Simulation summary

formula & system & functional & remark & result \\
\hline
aq. H2O2 oxidation of Ge(SiH3)(OH)2-SiH3 (Ge-Si bond, SiGe cluster model) & 3 further explicit waters, etchant at 1 mol/L, a second alternative to the lowest path found, multistep oxidation & LC-ωPBE-D3(BJ)/SMD//B3LYP-D4 & this method missed its lab check; ωB97M-V's barriers for Ge and SiGe are far above those from measured etch rates & Gibbs energy of activation at 25 °C taken as the largest increase from the reactants or any preceding minimum 126.1 kJ mol⁻¹ \\
the aqueous cleavage of the Si-O bond of Si(OSiH3)3-OH (a cluster model of SiO2) by H2SO4 & 3 further explicit waters, etchant at 1 mol/L, its parts already together, associative path & PBE0-D3(BJ)/SMD//B3LYP-D4 & this method missed its lab check & Gibbs energy of activation at 25 °C taken as the largest increase from the reactants or any preceding minimum 80.0 kJ mol⁻¹; log10 of the pseudo-first-order Eyring rate constant per bond in s⁻¹ at 25 °C and 1 mol/L preassociated etchant -1.2 \\